First-principles data

Calculations on P substituting for Se in 1T-TaSe2 (P-3m1) (under -3% of biaxial strain in the (0001) plane, 5.56% P) with PBE+D3(BJ) yield a density of electronic states g(E) within roughly 0.4 eV on either side of the Fermi level of 0.396 states/eV per atom.

With DFT (PBE), we obtain for the (11-20) surface of Au2CuSn3 (R-3c) (7.4 Å film) (remark: doubtful: it includes the strain energy of another functional's geometry) a surface energy of 0.81 J/m^2.

Calculations on the (10-10) surface of NiAs-type VP (P63/mmc) (5.4 Å film) with DFT (PBE) yield a work function φ of 4.82 eV.

Calculations on a ZrGeO4(100) slab (I-4m2) (3.9 Å thick) with DFT (PBEsol) yield an ionisation energy of 7.75 eV.

Calculations on an ordered PbSe0.5Te0.5(110) slab (P4mm) (12.7 Å thick) with r2SCAN meta-GGA yield a mean NN distance of 2.924 Å, a distance between the top and bottom atomic planes of the slab of 9.894 Å and a minimum nearest-neighbour distance of 2.829 Å.

With DFT (PBE), we obtain for a ZnSiN2(11-20) slab (R3m) (9.2 Å thick) an electron affinity χ of 4.18 eV.

With DFT-LDA, we obtain for a neutral nitrogen vacancy (next to 3 Ge) in ordered Ge1.5Si1.5N4 (P-6) (supercell of 28 atoms) a total spin moment per cell of 1 Bohr magnetons and a highest spin moment of any atom of 0.125 Bohr magnetons.

Calculations on orthorhombic PtSi with DFT-LDA yield a density of electronic states g(E) within roughly 0.2 eV on either side of the Fermi level of 0.232 states/eV per atom.

With PET-MAD-S 1.6 (machine-learned potential), we obtain for the (010) surface of Ti2SiGe (C2/m) (3.6 Å film) a surface energy of 1.63 J/m^2.

Calculations on ScYLa2Be4O10 (P1) with SevenNet-l3i5 (machine-learned potential) yield a Hill-averaged shear modulus GH of 62.69 GPa, a modulus of elasticity (Hill average) of 150.5 GPa, a Γ-point frequency of the computational cell's topmost phonon branch of 835.1 1/cm, a ΔE_mix vs. Cc Be2LaYO5 and Cc Be2LaScO5 of 12.94 meV/atom, a ν (Hill average) of 0.200 and a speed of sound (longitudinal, polycrystalline) of 5.740 km/s.

With r2SCAN meta-GGA, we obtain for the (010) surface of AlB3N2P2 (Cm) (6.1 Å film) a theoretical band gap Eg of 1.21 eV.

With r2SCAN meta-GGA, we obtain for a neutral gold vacancy in Au3Sc (P6_3/mmc) (gold-rich, 24 atoms/cell) a defect formation enthalpy ΔHf of 0.97 eV.

Calculations on ordered Hf0.5Zr0.5 (P-6m2) with DFT (PBEsol) yield a density of electronic states g(E) within roughly 0.4 eV on either side of the Fermi level of 1.021 states/eV per atom.

Calculations on CuAu-ordered InGaP2 (P-4m2) with PET-OMat-S (machine-learned potential) yield a Hill-averaged shear modulus GH of 37.47 GPa, a modulus of elasticity (Hill average) of 94.77 GPa, a ΔE_mix vs. F-43m InP and F-43m GaP of 22.42 meV/atom, a ν (Hill average) of 0.265, a speed of sound (longitudinal, polycrystalline) of 5.191 km/s and a polycrystalline shear wave velocity of 2.937 km/s.

Calculations on Pb2Pd (I4/mcm) with DFT (PBE) yield a density of electronic states g(E) within roughly 0.4 eV on either side of the Fermi level of 0.477 states/eV per atom.

Calculations on a CuSe2(001) slab (Pa-3) (9.1 Å thick) with r2SCAN meta-GGA (remark: doubtful: it includes the strain energy of another functional's geometry) yield a surface energy of 0.19 J/m^2.